We ran r2SCAN+U and HSE06 on ZnMnO2 (Pna21, #33) and found that its low-frequency dielectric constant is 8.4.